ilmenite-type ZnSiO3, under uniaxial strain of -2.25% in the [1-100] direction | r2SCANh | theoretical bandgap energy: 5.7 eV
LaTiRh2Zn [I-4m2], with the lattice vectors of LaTiPt2Zn | r2SCAN+rVV10 | theoretical bandgap energy: 0.0 eV